Q: What does PET-OMat-S (machine-learned potential) give for Ca2FeN2 (#12) (remark: not the ground state)?
A: The volume is 15.4 Å^3/atom.

Task: estimate the GAM result for Ti2PtAl3 (#194).
Answer: magnetic moment per atom 0.00 μB per atom

Q: What does PET-OMAD-S (machine-learned potential) give for Pb2Zn5S7 (R3m)?
A: The wavenumber of the lowest-lying optical phonon at the Brillouin zone centre (negative if imaginary) is -50.98 cm^-1.

Q: What does OFR2 give for Cr3Mo3Si2 (#148)?
A: The density of states within about 0.4 eV of the Fermi energy is 0.613 states/eV per atom.

Task: estimate the rVV10 result for C10H8As3O6Nb (#5) (remark: doubtful).
Answer: mh* (harmonic average over directions) 5.800 m0

Q: What does r²SCAN give for NbAgGe2 (#129)?
A: The heat of formation is -0.14 eV atom⁻¹.

Q: What does OFR2 give for Ba2VMoO6 (#225) (at 10 GPa)?
A: The density of states within about 0.2 eV of the Fermi energy is 0.342 states/eV per atom.

Q: What does GGA-PBEsol give for C40 TiSi2 (P6222) (-2% biaxial strain in the (10-10) plane)?
A: The density of states within about 0.2 eV of the Fermi energy is 0.394 states/eV per atom, the elastic strain energy is 15.21 meV per atom and the avg. in-plane stress (+ = tension) is -8.895 GPa.

Task: estimate the GGA-PBEsol result for Cs2Ba2AsSb (#99).
Answer: mh* (harmonic average over directions) 0.863 m0

Q: What does HSE06 give for Ni2Nb2Si3Ge (#99) (remark: without LO-TO splitting)?
A: The highest optical phonon frequency at Γ is 383 cm^-1.

Task: estimate the r²SCAN result for Cd3SnS3Te (Amm2).
Answer: density of states within about 0.2 eV of the Fermi energy 0.111 states/eV per atom

Task: estimate the HSE06 result for CaZnSi (P63/mmc) (-2.25% biaxial strain in the (0001) plane, other dimensions held).
Answer: density of states within about 0.2 eV of the Fermi energy 0.132 states/eV per atom

Task: estimate the WC result for Si3As4 (#215).
Answer: compression modulus 66 GPa

Task: estimate the vdW-DF-C09 result for TaPCl (#8) (remark: without LO-TO splitting).
Answer: highest optical phonon frequency at Γ 458 cm^-1

Task: estimate the GGA-PBEsol result for In4GaPAs4 (Imm2).
Answer: Voigt–Reuss–Hill shear modulus 29.80 GPa, isotropic Young's modulus in the Voigt–Reuss–Hill (VRH) scheme 76.62 GPa, Poisson's ratio from the Hill-averaged bulk and shear moduli 0.286, calculated Vickers hardness (empirical relation) 4.500 GPa, aggregate compressional wave velocity VP 4.290 km s⁻¹ and S-wave velocity of the polycrystalline material 2.350 km s⁻¹

Task: estimate the PBEsol+D3(BJ) result for CO2 (#60) (at 1.5 GPa).
Answer: calculated minimum direct band gap 6.633 eV

Q: What does HISS give for C4H12Br4CuN2 (#15)?
A: The largest single-site spin moment (m_max) is 0.608 μ_B.

Task: estimate the GGA-PBEsol result for CoPt2 (I4/mmm) (+1% biaxial strain in the (001) plane).
Answer: lattice strain perpendicular to the (001) planes -1.099 %

Task: estimate the PET-OMAD-S (machine-learned potential) result for RbNa2Cu3P2 (#166).
Answer: volume 19.7 Å^3/atom

Task: estimate the OFR2 result for Cu3Ga (#225) (in the Co3Ga lattice).
Answer: density of states within about 0.2 eV of the Fermi energy 0.251 states/eV per atom and avg. Fermi velocity vF 12.09 10⁵ m/s

Task: estimate the r²SCAN result for CdCoO2 (#129) (remark: not the ground state).
Answer: volume 11.4 Å^3/atom

Task: estimate the r²SCAN result for RhAg3Cu4 (#139).
Answer: wavenumber of the lowest-lying optical phonon at the Brillouin zone centre (negative if imaginary) 97.86 cm^-1

Q: What does r2SCAN+D3(BJ)+SOC give for C5H7Br2N5 (Pnma) (remark: doubtful)?
A: The mh* (harmonic average over directions) is 2.403 m0.

Task: estimate the r2SCAN+rVV10 result for Pb2SSe (#99).
Answer: density 7.860 g/cc, mean NN distance 2.963 Å, a-axis length 4.273 Å, c-axis lattice parameter 6.079 Å and Pb-site bond length averaged over the 3 nearest neighbours 3.003 Å